First-principles data

Formula, Symmetry, Functional, Result, experiment
zinc-blende GaN, -, HSE06, computed Eg^dir 3.05 eV, "band gap = 3.23 eV (zincblende, 298 K)"
chalcopyrite CuGaS2, I-42d, HSE06, computed Eg^dir 2.15 eV, "band gap = 2.43 eV (chalcopyrite, 300 K)"
triclinic Ag2CdSiTe3Se, "P1, triclinic", HSE06, computed Eg^dir 1.54 eV, -
Ag2ZrTeO6, R3, HSE06, computed Eg^dir 2.47 eV; computed band gap in the presence of spin-orbit coupling 2.38 eV, -